1. dichloro(tetramethylethylenediamine)cobalt adsorbed on α-cristobalite SiO2(101) with 4.9 single silanols per nm², coverage 0.61 per nm², intact: RPBE-D3//r2SCAN+rVV10 (remark: the same calculation in r2SCAN+rVV10 missed its lab check) adsorption energy (negative if bound) -1.15 eV
2. SiMe2Cl2 adsorbed on fluorinated α-Al2O3(0001), with 15.3 bridging F per nm², coverage 0.73 per nm², intact: HSE06-D3//r2SCAN+rVV10 (remark: not checked against measurements) adsorption energy (negative if bound) -0.44 eV
3. CoCp(CO)2 adsorbed on Si(100)-(2×1), with one Cl on each dimer atom, coverage 0.85 per nm², intact: r2SCAN+rVV10 (remark: not checked against measurements) adsorption energy (negative if bound) -0.45 eV
4. OH on amorphous HfO2 (6.7 F per nm²), coverage 0.84 per nm², intact: RPBE-D3//r2SCAN+rVV10 (remark: not checked against measurements; one small patch, and a learned potential made the glass; the surface is metastable, as it has a lower form; a bond of the surface opens) adsorption energy (negative if bound) -1.61 eV
5. SiH4 adsorbed on bare Mo(110), coverage 0.89 per nm², intact: RPA@PBEsol//r2SCAN+rVV10 (remark: not checked against measurements; partly dissociated, with a bond stretched by over 18%; at best metastable, as a reacted form is lower in r2SCAN+rVV10) adsorption energy (negative if bound) -2.28 eV
6. PhSH adsorbed on bare Ru(0001), coverage 0.99 per nm², intact: r2SCAN+rVV10 (remark: this method missed its lab check; at best metastable, as a reacted form is lower in r2SCAN+rVV10) adsorption energy (negative if bound) -3.64 eV